crystal & symmetry & case & method & remark & result \\
\hline
reaction Al(CH3)* → Al* + CH3* on Al/Cu-terminated η2-CuAl(001) (axes b < c < a) & - & - & harmonic transition-state theory on rev-vdW-DF2 & this method missed its lab check on barriers & log10 of the forward rate constant in s⁻¹ (200 °C) 7.7; log10 of the forward rate constant in s⁻¹ (300 °C) 8.5; log10 of the forward rate constant in s⁻¹ (400 °C) 9.0; log10 of the backward rate constant in s⁻¹ (300 °C, per site at unit coverages) 7.8 \\
amorphous Al2O3 on amorphous SiO2 & - & O atom (bonded to 2 Al at 1.71 to 1.76 Å with an angle of 128°; 3.6 Å from the defect's centre; 3.6 Å into the amorphous Al2O3 from the other interface) at an O vacancy (charge -2; 4.4 Å into the amorphous Al2O3 from the interface) in a stack & PBEsol ΔSCF on HSE06 geometries & atoms' shifts narrowly missed their lab check; one small model of the interface; includes a wider rearrangement of the stack & core-level O 1s binding-energy shift (relative to the mean line inside the amorphous Al2O3 without the defect) -2.28 eV; initial-state part of the O 1s shift (relative to the mean line inside the amorphous Al2O3 without the defect) -2.03 eV; final-state (screening) part of the O 1s shift (relative to the mean line inside the amorphous Al2O3 without the defect) -0.25 eV \\
first transition state in the aqueous cleavage of the Si-N bond of Si(SiH3)3-NHSiH3 (a cluster model of silicon-rich nitride) by F⁻ & - & 3 further explicit waters, etchant at 1 mol/L, associative path; at this point: Si-F forms & ωB97M-V/SMD//B3LYP-D4 & - & Si-N Wiberg bond order (bond to the leaving group) 0.77; intrinsic atomic orbital charge on the central Si 0.56 e; intrinsic atomic orbital charge on the leaving N -1.13 e; Si-F Wiberg bond order (forming bond) 0.18 \\
amorphous 4:1:1 indium-gallium-zinc oxide & - & O atom (bonded to 1 In and 2 Zn; 3.66 Å from the defect) at an O vacancy holding one H (charge +1; as H on metal; the missing O was bonded to 2 In, 1 Ga and 1 Zn; nearest metals Ga at 1.9 Å, In at 2.3 Å, Zn at 2.5 Å, In at 2.7 Å and In at 3.9 Å) & DFT (r2SCAN) & such values missed their lab check; a learned potential made the glass & quadrupole coupling C_Q of ¹⁷O 5.22 MHz; field-gradient asymmetry η 0.28 \\
the aqueous cleavage of the Si-C bond of Si(CH3)(OH)2-CH3 (a cluster model of a low-k organosilicate) by acid hydrolysis with H3O⁺ & - & 3 further explicit waters, etchant at 1 mol/L, dissociative path & ωB97M-V/SMD//B3LYP-D4 & this method missed its lab check; probably too high, as the hydronium must stay beside the bond & electronic energy of the reactant complex relative to the separated reactants -37.8 kJ/mol; electronic energy of the first transition state relative to the separated reactants (Si-C breaks and H transfer) 101.8 kJ/mol; electronic energy of the intermediate relative to the separated reactants (with the bond broken and nothing in its place) 59.2 kJ/mol; electronic energy of the product complex relative to the separated reactants -117.8 kJ/mol \\
bare α-quartz SiO$_2$(0001) closed by siloxane bridges & - & etch step (*O)SiF3 + HF(g) → *OH + SiF4(g) (HF breaking the last Si-O back bond; once the site has reacted with 3 HF), 1.44 nm² cell & r2SCAN+rVV10 & - & zero-point correction to the activation barrier (from the adsorbed state) -0.08 eV; zero-point correction to the transition-state energy (relative to the separated reactants) 0.00 eV; zero-point correction to the adsorption energy before reaction 0.08 eV; zero-point correction to the reaction energy (from the separated reactants to the separated products) 0.07 eV \\
interstitial O near the interface of amorphous Al2O3 on amorphous In3GaZn2O8 & - & 5.0 Å into the amorphous Al2O3 from interface 2, bonded to 2 Al + 1 O at charge 0, bonded to 3 Al at charge -2 & HISS & one site in one model; a metastable level in HSE06; its depth differs with its charge; the same calculation in HSE06 missed its lab check & transition level above valence band of amorphous In3GaZn2O8 (0/-1) 2.91 eV; transition level above valence band of amorphous In3GaZn2O8 (-1/-2) 1.26 eV \\
hexagonal lanthanum(III) oxide & P$\bar{3}$m1 & vacancy-Y pair ($\mathrm{V_{O}}$–$\mathrm{Y_{La}}$), charge -2, on the O site with 6 La at 2.73 Å, atom: O with 1 Y at 2.35 Å and 3 La at 2.36 to 2.50 Å, 2.3 Å from the defect & r2SCAN ΔSCF & such values missed their lab check; less sure, as charge may have moved towards the hole & core-level O 1s binding-energy shift (relative to the same site in the perfect crystal) -0.38 eV; core-level O 1s binding-energy shift (relative to the mean over O's sites in the perfect crystal) -0.25 eV; final-state (screening) part of the O 1s shift (relative to the same site in the perfect crystal) -0.14 eV \\